First-principles data

When a Zn atom (bonded to 5 O; 2.60 Å from the defect) at interstitial H (charge +1; as a hydroxyl; nearest metals Zn at 2.4 Å, Zn at 2.5 Å, Zn at 2.6 Å, Zn at 2.8 Å and Zn at 2.8 Å) in amorphous Ga-Zn oxide (Ga:Zn = 1:5) is calculated with LAK on r2SCAN geometries (remark: such values missed their lab check; a learned potential made the glass), the C_Q (e²qQ/h) of ⁶⁷Zn is 16.2 MHz. We ran LAK on r2SCAN geometries on a Zn atom (neighbours O at 1.91, 1.98, 2.01 and 2.04 Å; nearest metal Ga at 2.87 Å; 2.41 Å from the defect) at interstitial H (charge +1; as a hydroxyl; nearest metals Zn at 2.4 Å, Zn at 2.4 Å, Zn at 2.5 Å, In at 2.8 Å and Ga at 2.8 Å) in amorphous 1:3:6 indium-gallium-zinc oxide (remark: such values missed their lab check; a learned potential made the glass; includes a lasting rearrangement of the glass) and found that its C_Q (e²qQ/h) of ⁶⁷Zn is -21.3 MHz and its EFG tensor asymmetry is 0.71. We ran DFT-r2SCAN on a Zn atom (bonded to 4 O; to 5 O without the defect; 2.81 Å from the defect) at interstitial H (charge -1; as H on metal; nearest metals Zn at 1.8 Å, In at 1.9 Å, In at 2.3 Å, Zn at 2.8 Å and Zn at 3.2 Å) in amorphous indium zinc oxide with an atomic In:Zn ratio of 1:2 (remark: such values missed their lab check; a learned potential made the glass; usually not the lowest form at this charge; includes a lasting rearrangement of the glass) and found that its C_Q (e²qQ/h) of ⁶⁷Zn is -18.6 MHz and its EFG tensor asymmetry is 0.57. When a Zn atom (bonded to 4 O; 3.29 Å from the defect) at an O vacancy (charge +2; the missing O was bonded to 4 In; nearest metals In at 2.2 Å, In at 2.4 Å, In at 2.5 Å, In at 2.8 Å and Zn at 3.3 Å) in amorphous 3:1:1 indium-gallium-zinc oxide is calculated with LAK on r2SCAN geometries (remark: such values missed their lab check; a learned potential made the glass; includes a lasting rearrangement of the glass), the C_Q (e²qQ/h) of ⁶⁷Zn is -13.3 MHz.